Computed values

Formula; System; Theory; Remark; N 1s binding energy (referenced to the vacuum level of the adsorbate-free surface, calibrated to one measured line) [eV]; XPS chemical shift of N 1s from the substrate component [eV]; Initial-state term of ΔEB(N 1s) relative to the substrate line [eV]; Core-hole screening contribution to the N 1s BE shift relative to the substrate signal [eV]
amorphous Si3N4 with 4.3 NH2 and 4.3 NH per nm²; "surface N atom (bonded to H and Si, and to C of the adsorbate; 0.3 Å below the adsorbate-free surface's top heavy atom) beside reacted W(CO)6 (inserted into a surface Si-N bond), coverage 0.86 per nm²"; r²SCAN ΔSCF on r²SCAN+rVV10 geometries; "its lab check passed, but had no case like this; one small patch, and a learned potential made the glass; the surface is metastable, as it has a lower form; other products may be lower"; 402.82; 1.80; 1.60; 0.20